crystal; system; functional; remark; result
clean (0001) surface of ruthenium; C atom (bonded to 3 H and O) of intact adsorbed Hf(MeCp)2Me(OMe), coverage 0.63 per nm²; RPBE ΔSCF on r2SCAN+rVV10 geometries; "its lab check passed, but had no case like this; partly dissociated, with a bond stretched by over 18%; at best metastable, as a reacted form is lower"; C 1s core-level binding energy relative to E_F (calibrated against one experimental peak) 285.94 eV
adsorbate-free wurtzite-type ZnO(10-10); "C atom (in C4H12NSi; bonded to 3 H and C; one of 2 alike) of the adsorbed product of the step SiH2(NEt2)2 → SiH2(NEt2)* + NEt2*, coverage 0.75 per nm²"; r2SCAN ΔSCF on r2SCAN+rVV10 geometries; "its lab check passed, but had no case like this; the product may have lower forms"; E_B(C 1s) (adsorbate-free surface E_vac = 0, calibrated to one experimental line) 290.35 eV
fluorinated monoclinic HfO2(001), with 7.6 bridging F per nm²; "C atom (bonded to 3 H and N; one of 8 alike) of intact adsorbed Hf(NMe2)4, coverage 0.95 per nm²"; r2SCAN ΔSCF on r2SCAN+rVV10 geometries; "its lab check passed, but had no case like this; one of several forms of this termination; the surface is metastable, as it has a lower form"; E_B(C 1s) (adsorbate-free surface E_vac = 0, calibrated to one experimental line) 290.80 eV
trimethylsilylated α-cristobalite SiO2(101) (2.4 OSiMe3/nm², 2.4 OH/nm²); "C atom (in COS; bonded to O and S, and to C of the surface) of reacted COS (turned into C2H3OS (with CH3 from the slab, on Si)), coverage 0.61 per nm²"; PBEsol ΔSCF on r2SCAN+rVV10 geometries; "its lab check passed, but had no case like this; one of several forms of this termination; other products may be lower; less sure, as electrons probably drifted into a level that the hole pulls down"; E_B(C 1s) (adsorbate-free surface E_vac = 0, calibrated to one experimental line) 292.56 eV